Computed values

α-cristobalite SiO₂(101) surface with 4.9 single silanol groups/nm², reaction O-Ta(NtBu)(NEtMe)2* + H2O → O-Ta(NtBu)(NEtMe)(OH)* + HNEtMe (co-reactant's ligand exchange; following O-H* + Ta(NtBu)(NEtMe)3 → O-Ta(NtBu)(NEtMe)2* + HNEtMe; the grafted Ta is bonded to one O of the surface), 1.63 nm² cell
functional: HSE06-D3(BJ)//r²SCAN+rVV10
remark: the reference surface relaxed to a lower form
position of the reacted slab's lowest empty electronic state relative to E_vac after release of any product gas: -1.35 eV